First-principles data

Ti2Ce2SiO9 (space group No. 12) by r2SCAN+U -> electron density-of-states effective mass 5.2 m_e, effective density of states in the conduction band at 300 K 3e+20 cm^-3, energy distance to the next-lowest conduction band with the same spin orientation 0.29 eV, hole DOS mass m_dh 27 m_e, valence-band effective DOS at 300 K 3.5e+21 cm^-3, spacing between the uppermost valence band and the next one of like spin 0.18 eV
Cs2LiCmAt6 (space group Fm-3m) by r2SCAN+rVV10 -> electron density-of-states effective mass 19 m_e, effective density of states in the conduction band at 300 K 2.1e+21 cm^-3, energy distance to the next-lowest conduction band with the same spin orientation 0.08 eV, hole effective mass m_p* 1.1 m_e, hole DOS mass m_dh 4.1 m_e, valence-band effective DOS at 300 K 2.1e+20 cm^-3